1. LaYSbBi in R3m, #160, substitutional arsenic impurity at the antimony site, 1 in every 7 substituted: r²SCAN+SOC density of states within about 0.4 eV of the Fermi level 0.162 states/eV per atom
2. Ba6RuPtPd8Au8 in P2: HISS+SOC (remark: doubtful: it includes the strain energy of another functional's geometry) energy of mixing from Ba3PtPd4Au4 and Ba3RuPd4Au4 in the P2 structure -2.841 meV/atom
3. Nb2FePtSn2 in I-42d, #122: HSE06 hybrid DFT volume 18.6 Å³ per atom
4. Pt2Ni8Ga in C2/m, #12: r2SCAN meta-GGA volume 11.7 Å³ per atom
5. MnNi2Cu (100) in I4/mmm, #139, 7.2 Å thick film: PET-OMat-S (machine-learned potential) surface energy 2.10 J/m²
6. Ti2Nb2C3 in C2/m: DFT (PBEsol) (remark: without LO-TO splitting) highest zone-center phonon frequency 695 cm⁻¹
7. Sn4PtS10 in C2/m, #12, free-standing 2D crystal, thickness 1 layer: HSE06+D3(BJ) electron affinity 4.61 eV
8. WRhCo2 in Amm2, #38: HSE03 density of states within about 0.4 eV of the Fermi level 0.435 states/eV per atom, spin polarisation near the Fermi level 7.15 %, largest spin moment on one atom 1.618 μB
9. MgCd6SeTe6 in R3m, #160: DFT (PBEsol) elastic constant C13 28.03 GPa, elastic constant C33 67.21 GPa, elastic constant C44 12.19 GPa, Poisson's ratio (Hill average) 0.347
10. Y2Pt3AlSi4 in P-4m2, #115: HSE06 hybrid DFT (remark: doubtful) density of states within about 0.4 eV of the Fermi level 0.217 states/eV per atom
11. MnCo4Ga5 in P4/mmm, (110) surface, 4.0 Å film: DFT (PBEsol) density of states within about 0.2 eV of the Fermi level 1.414 states/eV per atom, spin polarisation near the Fermi level -68.72 %, largest spin moment on one atom 3.545 μB
12. zinc-blende aluminium antimonide, substitutional gold impurity at the aluminum site, 1 in every 27 substituted: AM05 (remark: doubtful: it includes the strain energy of another functional's geometry) substitution energy 1.11 eV
13. L12 Au3Cu, substitutional hafnium impurity at the copper site, 1 in every 8 substituted: DFT (PBEsol) density of states within about 0.4 eV of the Fermi level 0.369 states/eV per atom
14. Pt6Ag3AuCu4 in P1: r2SCAN meta-GGA density 15.58 g/cm³, mean distance to the nearest neighbour 2.643 Å, lattice constant a 4.862 Å, lattice constant b 7.137 Å, lattice constant c 7.138 Å, mean distance from Ag to its 12 nearest neighbours 2.787 Å
15. Ru2AgCu3 (010) in Amm2, #38, 5.0 Å thick film: r2SCAN meta-GGA density of states within about 0.2 eV of the Fermi level 1.040 states/eV per atom
16. Ti3Au4 in I4/mmm, neutral Au vacancy (10-fold site), 35-atom cell: r2SCAN meta-GGA mean outward shift of the defect site's first shell of neighbours -0.075 Å, largest shift of a host atom 0.109 Å
17. HfSn4S2Se8 in P3m1, #156, substitutional phosphorus impurity at the sulfur site (site 2 of 2), x_P = 12.5%: vdW-DF2 theoretical gap between filled and empty levels 0.000 eV
18. CoNi3Al3 in Imm2, #44: DFT (PBEsol) density of states within about 0.2 eV of the Fermi level 0.848 states/eV per atom, spin polarisation near the Fermi level -38.20 %, shear modulus (Hill average) 63.19 GPa, Young's modulus (Hill average) 168.3 GPa, largest spin moment on one atom 0.799 μB, Poisson's ratio (Hill average) 0.332
19. La5Co2Ge in Fmmm, #69, neutral lanthanum vacancy (14-fold site), periodic cell with 32 atoms: r²SCAN+rVV10 density of states within about 0.4 eV of the Fermi level 0.880 states/eV per atom
20. Sr5Ga2Al3Sn in P-6m2, #187, neutral gallium-on-aluminum antisite defect, periodic cell with 33 atoms: DFT (PBEsol) density of states within about 0.4 eV of the Fermi level 0.382 states/eV per atom
21. Ag2AuGaF6 in C2/m, neutral O interstitial, 30-atom cell: r2SCAN meta-GGA net spin moment of the cell 2 μB, largest spin moment on one atom 0.673 μB
22. TiRuFeGe in F-43m, (110) surface, 10.4 Å film: r2SCAN meta-GGA distance between the film's outermost nuclei 8.545 Å
23. Zr2IrGa3 in R-3m: r2SCAN meta-GGA lattice constant a 5.235 Å, lattice constant c 12.69 Å, density 9.658 g/cm³, mean distance to the nearest neighbour 2.734 Å, mean distance from Zr to its 16 nearest neighbours 3.093 Å
24. ZrNi2Sn (10-10) in P6_3/mmc, #194, 11.0 Å thick film: HISS theoretical band gap 0.00 eV [lab value: bulk ZrNi2Sn (Heusler, Fm-3m): band gap 0 eV (a metal, no gap)]
25. Sc2PdPt8Bi in I4/mmm, #139, mid pair: HISS (remark: doubtful: it includes the strain energy of another functional's geometry) interaction energy of the pair (negative for attraction) -0.001 eV
26. PtZnAg7 in Imm2, #44: r2SCAN meta-GGA formation energy -0.04 eV per atom
27. Co2GaGe in Fm-3m, #225, neutral germanium vacancy, periodic cell with 32 atoms: r2SCAN meta-GGA mean outward shift of the defect site's first shell of neighbours 0.076 Å, largest shift of a host atom 0.123 Å
28. CaHfS3 in Pnma, Bi substituting for Hf, 1 in 8: r2SCAN meta-GGA lattice constant a 7.038 Å, lattice constant b 9.610 Å, lattice constant c 6.570 Å, mean distance from the doped site to its 6 nearest neighbours 2.691 Å, change in volume per atom 1.643 %
29. HfCoNiGa in F-43m, #216: r2SCAN meta-GGA volume 13.8 Å³ per atom
30. PbSnS2 in P3m1, #156, neutral lead vacancy, 36-atom simulation cell, with respect to the elemental phases: PET-MAD-S 1.6 (machine-learned potential) (remark: doubtful: it includes the strain energy of another functional's geometry) formation energy 1.45 eV
31. NbCoAl in Amm2, #38: r2SCAN meta-GGA lattice constant a 7.909 Å, lattice constant b 4.996 Å, lattice constant c 8.423 Å
32. ZrPd2Au in I4/mmm, #139, substitutional silver impurity at the palladium site, 1 in every 16 substituted: r2SCAN meta-GGA substitution energy 1.16 eV